Simulation summary

formula  system  method  remark  result
amorphous In-Ga-Zn oxide (In:Ga:Zn = 2:1:2)  Ga atom (bonded to 4 O at 1.85 to 1.92 Å), defect-free, quenched sample 7  r2SCAN with semicore states  such values missed their lab check; a learned potential made the glass  quadrupole interaction constant C_Q of the ⁷¹Ga nucleus 9.6 MHz
In-Ga-O in the amorphous phase (In:Ga at. ratio 1:2)  Ga atom (bonded to 5 O; to 4 O without the defect; 2.54 Å from the defect) at interstitial H (charge +1; as a hydroxyl; nearest metals Ga at 2.2 Å, Ga at 2.4 Å, Ga at 2.5 Å, In at 2.9 Å and Ga at 3.3 Å)  HSE06 on r2SCAN geometries  such values missed their lab check; a learned potential made the glass  quadrupole interaction constant C_Q of the ⁷¹Ga nucleus -16.1 MHz
amorphous phase of In-Ga-Zn-O with 2:1:1 cation stoichiometry  Ga atom (bonded to 4 O at 1.85 to 1.92 Å), defect-free, quenched sample 8  r2SCAN with semicore states  such values missed their lab check; a learned potential made the glass  quadrupole interaction constant C_Q of the ⁷¹Ga nucleus -17.6 MHz
In-Ga-O in the amorphous phase (In:Ga at. ratio 1:5)  Ga atom (bonded to 4 O; 3.30 Å from the defect) at an O vacancy (charge +2; the missing O was bonded to 1 In and 2 Ga; nearest metals Ga at 2.1 Å, Ga at 2.3 Å, In at 2.4 Å, Ga at 3.1 Å and Ga at 3.2 Å)  LAK on r2SCAN geometries  such values missed their lab check; a learned potential made the glass; includes a lasting rearrangement of the glass; the sign means little, as η is near 1  quadrupole interaction constant C_Q of the ⁷¹Ga nucleus -18.7 MHz
Ga-Zn-O in the amorphous phase (Ga:Zn at. ratio 2:1)  Ga atom (bonded to 4 O; 2.48 Å from the defect) at interstitial H (charge -1; as a hydroxyl; nearest metals Zn at 2.3 Å, Ga at 2.4 Å, Ga at 2.5 Å, Ga at 2.7 Å and Ga at 2.8 Å)  LAK on r2SCAN geometries  such values missed their lab check; a learned potential made the glass; metals trap two of the electrons; includes a lasting rearrangement of the glass  quadrupole interaction constant C_Q of the ⁷¹Ga nucleus -28.7 MHz
Ga2O3 in the amorphous state  Ga atom (bonded to 4 O at 1.82 to 1.86 Å) (the lower in coupling of 2 such), defect-free, quenched sample 8  LAK on r2SCAN geometries  such values missed their lab check; a learned potential made the glass  quadrupole interaction constant C_Q of the ⁷¹Ga nucleus -13.7 MHz
Ga-Zn-O in the amorphous phase (Ga:Zn at. ratio 5:1)  Ga atom (bonded to 4 O; 3.02 Å from the defect) at interstitial H (charge +1; as a hydroxyl; nearest metals Ga at 2.4 Å, Ga at 2.4 Å, Ga at 2.8 Å, Zn at 2.9 Å and Ga at 3.0 Å)  LAK on r2SCAN geometries  such values missed their lab check; a learned potential made the glass  quadrupole interaction constant C_Q of the ⁷¹Ga nucleus -9.1 MHz
amorphous phase of In-Ga-Zn-O with 1:2:1 cation stoichiometry  Ga atom (bonded to 4 O; 3.90 Å from the defect) at interstitial H (charge -1; as a hydroxyl; nearest metals Ga at 2.3 Å, Ga at 2.3 Å, Zn at 2.8 Å, Zn at 3.0 Å and In at 3.0 Å)  HSE06 on r2SCAN geometries  such values missed their lab check; a learned potential made the glass; metals trap two of the electrons, and in HSE06 such forms are almost never as stable as charge +1; includes a lasting rearrangement of the glass  quadrupole interaction constant C_Q of the ⁷¹Ga nucleus -18.5 MHz
amorphous phase of In-Ga-Zn-O with 5:1:3 cation stoichiometry  Ga atom (neighbours O at 1.81, 1.82 and 1.85 Å; H at 1.65 Å; nearest metal Zn at 3.07 Å; 1.65 Å from the defect) at an O vacancy holding one H (charge +1; as H on metal; the missing O was bonded to 1 In, 1 Ga and 1 Zn; nearest metals Ga at 1.7 Å, Zn at 1.8 Å, In at 2.3 Å, Zn at 3.4 Å and In at 3.5 Å)  HSE06 on r2SCAN geometries  such values missed their lab check; a learned potential made the glass  quadrupole interaction constant C_Q of the ⁷¹Ga nucleus 15.4 MHz; EFG asymmetry parameter η 0.84
amorphous phase of In-Ga-Zn-O with 1:1:2 cation stoichiometry  Ga atom (bonded to 4 O at 1.84 to 1.95 Å), defect-free, quenched sample 8  LAK on r2SCAN geometries  such values missed their lab check; a learned potential made the glass  quadrupole interaction constant C_Q of the ⁷¹Ga nucleus -20.8 MHz
amorphous phase of In-Ga-Zn-O with 1:3:2 cation stoichiometry  Ga atom (bonded to 4 O; 2.43 Å from the defect) at an O vacancy with one H 3.8 Å away (charge -1; as H on metal; the missing O was bonded to 3 Ga; the metals nearest to the vacant site are Ga at 1.4 Å, In at 2.1 Å, Zn at 2.4 Å, Ga at 3.3 Å and Ga at 3.4 Å)  r²SCAN  such values missed their lab check; a learned potential made the glass; metals trap two of the electrons, and in HSE06 such forms are almost never as stable as charge +1; the sign means little, as η is near 1  quadrupole interaction constant C_Q of the ⁷¹Ga nucleus 20.9 MHz; EFG asymmetry parameter η 0.93
Ga-Zn-O in the amorphous phase (Ga:Zn at. ratio 1:1)  Ga atom (bonded to 4 O; 3.84 Å from the defect) at an O vacancy holding one H (charge +1; as H on metal; the missing O was bonded to 1 Ga and 2 Zn; nearest metals Ga at 1.7 Å, Zn at 2.0 Å, Zn at 2.2 Å, Zn at 2.9 Å and Zn at 3.8 Å)  HSE06 on r2SCAN geometries  such values missed their lab check; a learned potential made the glass  quadrupole interaction constant C_Q of the ⁷¹Ga nucleus -14.6 MHz
amorphous In-Ga-Zn oxide (In:Ga:Zn = 2:3:1)  Ga atom (bonded to 4 O at 1.79 to 1.88 Å), defect-free, quenched sample 7  r2SCAN with semicore states  such values missed their lab check; a learned potential made the glass  quadrupole interaction constant C_Q of the ⁷¹Ga nucleus -18.6 MHz
amorphous In-Ga-Zn oxide (In:Ga:Zn = 1:4:1)  Ga atom (bonded to 4 O; 2.84 Å from the defect) at interstitial H (charge -1; as a hydroxyl; nearest metals Ga at 2.4 Å, Ga at 2.6 Å, Zn at 2.7 Å, Ga at 2.8 Å and In at 3.0 Å)  r²SCAN  such values missed their lab check; a learned potential made the glass; it may ionize in a larger cell; metals trap two of the electrons, and in HSE06 such forms are almost never as stable as charge +1  quadrupole interaction constant C_Q of the ⁷¹Ga nucleus -7.4 MHz; EFG asymmetry parameter η 0.71
amorphous In-Ga oxide (In:Ga = 2:1)  Ga atom (bonded to 5 O at 1.87 to 2.12 Å), defect-free, quenched sample 6  r2SCAN with semicore states  such values missed their lab check; a learned potential made the glass  quadrupole interaction constant C_Q of the ⁷¹Ga nucleus 27.3 MHz
amorphous phase of In-Ga-Zn-O with 3:2:1 cation stoichiometry  Ga atom (neighbours O at 1.98, 2.01, 2.03, 2.07 and 2.32 Å; H at 1.59 Å; nearest metal In at 3.20 Å; 1.59 Å from the defect) at interstitial H (charge -1; as H on metal; nearest metals Ga at 1.6 Å, Ga at 2.9 Å, In at 3.0 Å, Zn at 3.5 Å and Ga at 3.5 Å)  LAK on r2SCAN geometries  such values missed their lab check; a learned potential made the glass; usually not the lowest form at this charge; the sign means little, as η is near 1  quadrupole interaction constant C_Q of the ⁷¹Ga nucleus -29.6 MHz; EFG asymmetry parameter η 0.97